Relaxed structures from a DFT study of the reaction O-WCl4* + H2O2 → O-WCl3(OOH)* + HCl (co-reactant's ligand exchange; following O-H* + WCl5 → O-WCl4* + HCl; the grafted W is bonded to one O and one OH of the surface) on α-cristobalite SiO2(101) with 4.9 single silanols per nm²

They can include metastable forms and reference structures, such as a clean host or a free molecule. Learned potentials proposed many of the starting structures, and made any amorphous part.

A slab (Cl3H16O66Si32W, net moment 1 μB), relaxed in r2SCAN+rVV10 with the first 40 atoms held:
118
Lattice="12.8567 0 0 -2.0524 12.6918 0 0 0 25" pbc="T T F"
H 7.08 2.814 6
H 3.353 5.987 6
H -0.375 9.16 6
H 8.755 12.333 6
H 1.73 0.184 6.474
H 10.859 3.357 6.474
H 7.132 6.53 6.474
H 3.405 9.703 6.474
O 5.86 1.102 7.332
O 2.133 4.275 7.332
O 11.262 7.448 7.332
O 7.535 10.621 7.332
Si 6.589 2.542 7.355
Si 2.862 5.715 7.355
Si -0.866 8.888 7.355
Si 8.264 12.061 7.355
Si 2.254 0.295 7.843
O 9.267 0.518 7.774
Si 11.383 3.467 7.843
O 5.539 3.691 7.774
Si 7.656 6.64 7.843
O 1.812 6.864 7.774
Si 3.929 9.813 7.843
O 10.941 10.037 7.774
O 0 2.816 7.898
O 9.129 5.989 7.898
O 5.402 9.162 7.898
O 1.675 12.335 7.898
Si 5.232 0.017 8.345
O 2.383 1.84 8.29
Si 1.505 3.19 8.345
O 11.512 5.013 8.29
Si 10.634 6.363 8.345
O 7.785 8.186 8.29
Si 6.907 9.536 8.345
O 4.058 11.358 8.29
O 7.806 2.577 8.414
O 4.078 5.75 8.414
O 0.351 8.923 8.414
O 9.481 12.096 8.414
Si 9.105 1.72 8.847
Si 10.772 11.237 8.845
O 10.409 2.674 8.863
Si 5.381 4.892 8.85
O 6.68 5.85 8.861
Si 1.651 8.064 8.853
O 2.949 9.025 8.865
O -0.773 12.184 8.869
O 5.242 0.626 9.846
O 1.541 3.806 9.835
O 10.685 7.016 9.817
O 6.926 10.181 9.823
O 8.904 1.147 10.339
O 5.212 4.304 10.342
O 10.511 10.646 10.325
O 1.467 7.493 10.355
O 9.286 5.297 11.2
O 5.493 8.513 11.239
Si 4.632 0.41 11.324
O 0.13 2.143 11.299
Si 0.92 3.556 11.3
Si 10.033 6.73 11.258
Si 6.284 9.925 11.279
O 1.743 11.7 11.311
O -0.104 4.762 11.635
O 8.987 7.905 11.611
O 3.631 1.616 11.696
O 5.278 11.126 11.654
Si 11.034 10.809 11.84
Si 9.44 1.336 11.854
Si 5.734 4.53 11.861
Si 1.97 7.666 11.886
O -0.348 10.141 11.942
O 10.903 0.673 12.014
O 7.207 3.907 12.078
O 3.445 7.067 12.1
O 9.597 2.896 12.246
O 5.856 6.1 12.21
Si 8.753 4.269 12.342
O 2.061 9.244 12.278
Si 1.158 10.564 12.272
O -1.643 12.359 12.252
O 5.792 0.355 12.441
Si 12.434 1.054 12.361
O 2.086 3.586 12.415
O 11.196 6.759 12.383
Si 4.991 7.453 12.364
O 7.465 9.913 12.382
O 8.396 0.595 12.828
Si 3.434 2.777 12.824
O 4.697 3.779 12.835
Si -0.346 5.897 12.762
O 0.928 6.893 12.847
Si 8.759 9.028 12.756
O 10.042 10.018 12.839
Si 5.105 12.251 12.816
O -0.211 1.699 13.837
O 8.96 4.975 13.798
O 5.154 8.094 13.842
O 1.171 11.206 13.81
H 9.854 4.918 14.163
O -0.71 5.208 14.191
H 6.049 8.2 14.189
O 8.432 8.311 14.178
O 3.331 2.183 14.317
H 8.705 7.391 14.28
O 5.05 11.621 14.295
H -0.233 4.408 14.435
H -0.081 1.048 14.548
H 4.529 10.836 14.497
H 2.561 1.685 14.609
O -1.483 12.25 15.416
W 1.196 11.252 15.615
Cl 2.822 9.583 15.753
O -0.106 12.674 15.767
H -1.808 11.957 16.282
Cl 4.624 0.044 16.574
Cl -0.143 9.978 16.924

A slab (Cl4H17O66Si32W, net moment 1 μB), relaxed in r2SCAN+rVV10 with the first 40 atoms held:
120
Lattice="12.8567 0 0 -2.0524 12.6918 0 0 0 25" pbc="T T F"
H 7.08 2.814 6
H 3.353 5.987 6
H -0.375 9.16 6
H 8.755 12.333 6
H 1.73 0.184 6.474
H 10.859 3.357 6.474
H 7.132 6.53 6.474
H 3.405 9.703 6.474
O 5.86 1.102 7.332
O 2.133 4.275 7.332
O 11.262 7.448 7.332
O 7.535 10.621 7.332
Si 6.589 2.542 7.355
Si 2.862 5.715 7.355
Si -0.866 8.888 7.355
Si 8.264 12.061 7.355
Si 2.254 0.295 7.843
O 9.267 0.518 7.774
Si 11.383 3.467 7.843
O 5.539 3.691 7.774
Si 7.656 6.64 7.843
O 1.812 6.864 7.774
Si 3.929 9.813 7.843
O 10.941 10.037 7.774
O 0 2.816 7.898
O 9.129 5.989 7.898
O 5.402 9.162 7.898
O 1.675 12.335 7.898
Si 5.232 0.017 8.345
O 2.383 1.84 8.29
Si 1.505 3.19 8.345
O 11.512 5.013 8.29
Si 10.634 6.363 8.345
O 7.785 8.186 8.29
Si 6.907 9.536 8.345
O 4.058 11.358 8.29
O 7.806 2.577 8.414
O 4.078 5.75 8.414
O 0.351 8.923 8.414
O 9.481 12.096 8.414
Si 9.1 1.719 8.847
Si 5.378 4.894 8.849
Si 1.65 8.065 8.849
O 10.41 2.668 8.865
O 6.682 5.846 8.864
O 2.951 9.022 8.865
Si 10.777 11.239 8.85
O -0.773 12.192 8.865
O 5.261 0.636 9.839
O 1.541 3.801 9.843
O 10.658 6.987 9.834
O 6.972 10.166 9.82
O 8.852 1.145 10.333
O 5.177 4.328 10.347
O 1.454 7.483 10.344
O 10.567 10.676 10.346
O 5.51 8.501 11.231
Si 4.659 0.385 11.312
O 0.11 2.13 11.278
Si 0.911 3.536 11.3
O 9.3 5.285 11.292
Si 10.038 6.725 11.302
Si 6.32 9.903 11.266
O 1.798 11.672 11.292
O 5.308 11.119 11.572
O 3.648 1.588 11.686
O -0.111 4.729 11.668
O 9.01 7.907 11.673
Si 9.403 1.301 11.843
O 10.873 0.635 11.928
Si 5.727 4.525 11.857
Si 1.997 7.662 11.859
Si 11.081 10.835 11.871
O 7.183 3.853 12.011
O 3.467 7.034 12.028
O -0.293 10.204 11.999
Si 12.375 1.048 12.326
O 9.57 2.854 12.266
O 5.857 6.08 12.264
O 2.106 9.227 12.257
Si 1.233 10.575 12.326
O -1.655 12.392 12.307
O 5.821 0.364 12.432
O 2.069 3.517 12.431
Si 8.711 4.225 12.372
O 11.23 6.731 12.4
Si 4.999 7.445 12.355
O 7.472 9.893 12.391
O 8.402 0.526 12.84
Si 3.44 2.75 12.791
O 4.692 3.759 12.837
Si -0.298 5.895 12.774
O 0.974 6.884 12.84
Si 8.794 9.056 12.809
O 10.071 10.044 12.834
Si 5.102 12.189 12.767
O 12.466 1.663 13.842
O 5.239 8.051 13.839
O 1.388 11.191 13.836
O 8.752 4.834 13.87
H 12.266 2.597 13.981
H 4.969 8.957 14.043
O 4.944 11.31 14.115
O -0.517 5.128 14.198
H 9.572 5.196 14.215
O 3.24 2.108 14.286
O 8.634 8.424 14.283
H 7.766 8.075 14.512
H 2.315 0.86 14.809
H 4.04 1.831 14.765
H 4.439 11.684 14.855
H -0.244 5.579 15
O 1.836 0.022 15.081
H 0.172 0.817 15.323
Cl -0.603 9.576 15.372
W 1.131 11.063 15.674
Cl 4.908 0.055 15.954
O 0.81 0.477 15.988
Cl 2.63 9.402 16.061
Cl 0.493 11.513 17.797

A slab (Cl4H17O66Si32W, net moment 1 μB), relaxed in r2SCAN+rVV10 with the first 40 atoms held:
120
Lattice="12.8567 0 0 -2.0524 12.6918 0 0 0 25" pbc="T T F"
H 7.08 2.814 6
H 3.353 5.987 6
H -0.375 9.16 6
H 8.755 12.333 6
H 1.73 0.184 6.474
H 10.859 3.357 6.474
H 7.132 6.53 6.474
H 3.405 9.703 6.474
O 5.86 1.102 7.332
O 2.133 4.275 7.332
O 11.262 7.448 7.332
O 7.535 10.621 7.332
Si 6.589 2.542 7.355
Si 2.862 5.715 7.355
Si -0.866 8.888 7.355
Si 8.264 12.061 7.355
Si 2.254 0.295 7.843
O 9.267 0.518 7.774
Si 11.383 3.467 7.843
O 5.539 3.691 7.774
Si 7.656 6.64 7.843
O 1.812 6.864 7.774
Si 3.929 9.813 7.843
O 10.941 10.037 7.774
O 0 2.816 7.898
O 9.129 5.989 7.898
O 5.402 9.162 7.898
O 1.675 12.335 7.898
Si 5.232 0.017 8.345
O 2.383 1.84 8.29
Si 1.505 3.19 8.345
O 11.512 5.013 8.29
Si 10.634 6.363 8.345
O 7.785 8.186 8.29
Si 6.907 9.536 8.345
O 4.058 11.358 8.29
O 7.806 2.577 8.414
O 4.078 5.75 8.414
O 0.351 8.923 8.414
O 9.481 12.096 8.414
Si 9.107 1.72 8.848
Si 10.772 11.238 8.845
O 10.409 2.674 8.865
Si 5.38 4.893 8.852
O 6.68 5.85 8.861
Si 1.652 8.062 8.854
O 2.948 9.028 8.864
O -0.77 12.181 8.869
O 1.541 3.83 9.822
O 10.684 7.016 9.817
O 6.942 10.201 9.814
O 5.211 0.61 9.854
O 8.914 1.142 10.345
O 5.223 4.31 10.35
O 1.496 7.466 10.349
O 10.49 10.668 10.327
O 9.316 5.287 11.217
O 5.524 8.504 11.198
O 0.229 2.107 11.286
Si 0.941 3.56 11.293
Si 10.056 6.725 11.269
Si 6.316 9.911 11.266
Si 4.653 0.444 11.359
O 1.803 11.729 11.484
O -0.124 4.726 11.645
O 9.003 7.892 11.633
O 3.673 1.656 11.746
O 5.292 11.094 11.67
Si 9.5 1.326 11.844
O -0.318 10.128 11.834
Si 11.067 10.801 11.828
Si 5.765 4.537 11.862
Si 2 7.647 11.879
O 10.972 0.693 11.973
O 7.233 3.9 12.072
O 3.488 7.074 12.11
O 5.903 6.107 12.206
O 2.083 9.224 12.247
O 9.616 2.88 12.255
Si 5.036 7.459 12.345
Si 1.155 10.528 12.327
O -1.593 12.339 12.281
O 5.902 0.471 12.391
Si 12.5 1.045 12.366
O 2.128 3.661 12.378
Si 8.778 4.257 12.353
O 11.228 6.762 12.381
O 7.494 9.919 12.371
O 8.498 0.528 12.837
Si 3.441 2.839 12.845
Si -0.327 5.88 12.765
O 0.967 6.851 12.832
Si 8.79 9.034 12.761
O 10.086 10.002 12.833
Si 5.147 12.278 12.753
O 4.736 3.808 12.863
O -0.239 1.702 13.842
O 8.979 4.942 13.816
O 5.273 8.151 13.797
O 1.02 10.964 13.905
H 9.872 4.889 14.183
O -0.7 5.212 14.2
H 6.173 8.106 14.151
O 8.411 8.352 14.187
O 4.864 11.633 14.245
O 3.091 2.29 14.311
H 0.419 1.33 14.443
H 8.815 7.504 14.401
H 4.9 10.671 14.35
H -0.223 4.419 14.465
H 3.749 1.935 14.923
H 3.576 12.144 14.963
O 2.643 12.458 15.219
Cl 2.885 9.356 15.58
W 1.146 10.905 15.732
O 4.912 0.938 16.025
Cl -0.49 12.561 15.983
Cl -0.33 9.277 16.237
H 4.69 0.59 16.916
Cl 1.889 11.424 17.882

A slab (Cl4H17O66Si32W, net moment 1 μB), relaxed in r2SCAN+rVV10 with the first 40 atoms held:
120
Lattice="12.8567 0 0 -2.0524 12.6918 0 0 0 25" pbc="T T F"
H 7.08 2.814 6
H 3.353 5.987 6
H -0.375 9.16 6
H 8.755 12.333 6
H 1.73 0.184 6.474
H 10.859 3.357 6.474
H 7.132 6.53 6.474
H 3.405 9.703 6.474
O 5.86 1.102 7.332
O 2.133 4.275 7.332
O 11.262 7.448 7.332
O 7.535 10.621 7.332
Si 6.589 2.542 7.355
Si 2.862 5.715 7.355
Si -0.866 8.888 7.355
Si 8.264 12.061 7.355
Si 2.254 0.295 7.843
O 9.267 0.518 7.774
Si 11.383 3.467 7.843
O 5.539 3.691 7.774
Si 7.656 6.64 7.843
O 1.812 6.864 7.774
Si 3.929 9.813 7.843
O 10.941 10.037 7.774
O 0 2.816 7.898
O 9.129 5.989 7.898
O 5.402 9.162 7.898
O 1.675 12.335 7.898
Si 5.232 0.017 8.345
O 2.383 1.84 8.29
Si 1.505 3.19 8.345
O 11.512 5.013 8.29
Si 10.634 6.363 8.345
O 7.785 8.186 8.29
Si 6.907 9.536 8.345
O 4.058 11.358 8.29
O 7.806 2.577 8.414
O 4.078 5.75 8.414
O 0.351 8.923 8.414
O 9.481 12.096 8.414
Si 1.646 8.064 8.847
Si 10.775 11.238 8.848
Si 9.107 1.719 8.853
O 10.409 2.675 8.863
Si 5.379 4.893 8.857
O 6.681 5.848 8.862
O 2.95 9.019 8.868
O -0.771 12.186 8.866
O 5.241 0.631 9.841
O 1.537 3.828 9.823
O 10.672 7.008 9.821
O 6.942 10.174 9.824
O 1.418 7.477 10.335
O 10.537 10.667 10.337
O 8.93 1.146 10.353
O 5.203 4.341 10.366
O 0.176 2.089 11.236
O 9.276 5.292 11.221
O 5.529 8.478 11.23
Si 4.641 0.395 11.319
Si 0.904 3.534 11.274
Si 10.03 6.723 11.269
Si 6.302 9.903 11.277
O 1.813 11.656 11.325
O -0.155 4.701 11.632
O 8.993 7.901 11.635
O 5.281 11.099 11.632
O 3.62 1.583 11.694
Si 9.447 1.331 11.879
Si 5.707 4.532 11.897
Si 1.948 7.616 11.854
O -0.309 10.165 11.948
Si 11.068 10.817 11.856
O 3.431 7.015 11.995
O 10.927 0.719 12.075
O 7.184 3.921 12.104
O 9.555 2.89 12.283
O 5.814 6.092 12.314
Si 4.944 7.45 12.341
O 2.067 9.179 12.284
Si 1.207 10.537 12.305
O -1.621 12.364 12.292
O 5.828 0.406 12.413
Si 12.472 1.066 12.372
O 2.077 3.593 12.381
Si 8.732 4.275 12.368
O 11.206 6.742 12.381
O 7.468 9.904 12.393
O 8.418 0.533 12.833
Si 3.393 2.752 12.803
O 4.679 3.73 12.85
Si -0.36 5.847 12.759
O 0.943 6.809 12.829
Si 8.778 9.034 12.776
O 10.057 10.025 12.829
Si 5.095 12.226 12.778
O -0.194 1.766 13.829
O 8.938 4.981 13.822
O 4.949 8.186 13.794
O 1.311 11.131 13.837
H 9.828 4.925 14.195
O -0.713 5.165 14.193
O 8.454 8.347 14.206
H 5.797 8.435 14.181
O 4.881 11.43 14.172
H 0.663 1.636 14.258
O 3.012 2.141 14.251
H 8.731 7.435 14.344
H -0.336 4.298 14.377
H 3.465 9.445 14.568
H 3.628 1.593 14.756
H 4.454 11.9 14.904
Cl -0.301 9.054 15.189
H 1.645 7.977 15.267
O 2.832 9.451 15.321
O 2.589 8.04 15.525
W 1.118 10.867 15.656
Cl -0.635 12.247 16.025
Cl 2.654 12.645 16.045
Cl 1.418 10.123 17.775

A slab (Cl4H17O66Si32W, net moment 1 μB), relaxed in r2SCAN+rVV10 with the first 40 atoms held:
120
Lattice="12.8567 0 0 -2.0524 12.6918 0 0 0 25" pbc="T T F"
H 7.08 2.814 6
H 3.353 5.987 6
H -0.375 9.16 6
H 8.755 12.333 6
H 1.73 0.184 6.474
H 10.859 3.357 6.474
H 7.132 6.53 6.474
H 3.405 9.703 6.474
O 5.86 1.102 7.332
O 2.133 4.275 7.332
O 11.262 7.448 7.332
O 7.535 10.621 7.332
Si 6.589 2.542 7.355
Si 2.862 5.715 7.355
Si -0.866 8.888 7.355
Si 8.264 12.061 7.355
Si 2.254 0.294 7.843
O 9.266 0.518 7.774
Si 11.383 3.467 7.843
O 5.539 3.691 7.774
Si 7.656 6.64 7.843
O 1.812 6.864 7.774
Si 3.929 9.813 7.843
O 10.942 10.037 7.774
O 0 2.816 7.898
O 9.129 5.989 7.898
O 5.402 9.162 7.898
O 1.675 12.335 7.898
Si 5.232 0.017 8.345
O 2.383 1.84 8.29
Si 1.505 3.19 8.345
O 11.512 5.013 8.29
Si 10.634 6.363 8.345
O 7.785 8.186 8.29
Si 6.907 9.536 8.345
O 4.058 11.358 8.29
O 7.806 2.577 8.414
O 4.078 5.75 8.414
O 0.351 8.923 8.414
O 9.48 12.096 8.414
Si 1.649 8.063 8.845
Si 9.105 1.718 8.861
O 10.408 2.673 8.865
Si 5.376 4.891 8.855
O 6.679 5.846 8.864
O 2.95 9.022 8.866
Si 10.787 11.238 8.856
O -0.776 12.202 8.861
O 5.228 0.685 9.818
O 1.497 3.863 9.802
O 10.644 7.006 9.824
O 6.923 10.185 9.818
O 1.441 7.46 10.327
O 8.92 1.159 10.371
O 5.177 4.312 10.352
O 10.675 10.652 10.363
Si 0.819 3.649 11.243
Si 4.569 0.482 11.272
O 0.048 2.226 11.258
O 9.203 5.347 11.258
Si 9.978 6.771 11.271
O 5.491 8.523 11.261
Si 6.276 9.936 11.27
O 1.707 11.766 11.252
O -0.197 4.857 11.575
O 8.961 7.981 11.609
O 5.248 11.14 11.605
O 3.574 1.689 11.654
Si 1.937 7.688 11.848
Si 9.387 1.362 11.915
Si 5.658 4.543 11.885
Si -1.747 10.912 11.907
O 7.123 3.917 12.123
O 3.403 7.065 12.077
O 2.079 9.275 12.138
O 10.864 0.772 12.166
O 5.799 6.11 12.228
O -1.661 12.487 12.223
O 9.484 2.926 12.306
O 2.008 3.723 12.327
O -0.272 10.342 12.277
Si 1.301 10.658 12.349
O 5.75 0.432 12.376
Si 12.412 1.166 12.392
Si 8.661 4.312 12.391
O 11.136 6.825 12.398
Si 4.942 7.468 12.368
O 7.459 9.986 12.365
Si -0.399 5.963 12.746
Si 8.778 9.127 12.741
Si 5.008 12.267 12.735
Si 3.294 2.85 12.763
O 0.88 6.953 12.823
O 10.048 10.119 12.827
O 8.336 0.551 12.855
O 4.601 3.797 12.86
O 8.841 5.023 13.846
O 5.191 8.105 13.833
O 1.839 11.286 13.788
O -0.195 1.812 13.86
O 4.646 11.463 14.149
H 0.729 1.834 14.159
O 2.79 2.233 14.173
H 9.731 5.002 14.221
O -0.741 5.251 14.165
H 8.465 7.474 14.226
O 8.505 8.437 14.194
H -0.254 4.461 14.417
H 4.418 8.306 14.393
H 5.399 10.902 14.547
H 3.428 1.773 14.744
H 6.981 9.373 14.81
O 7.655 11.135 15.073
O 6.592 10.167 15.239
Cl 2.665 8.959 15.372
W 2.764 11.339 15.396
Cl 5.146 0.961 15.546
H 7.997 11.178 15.977
Cl 0.912 11.436 16.691
Cl 4.258 11.095 17.109
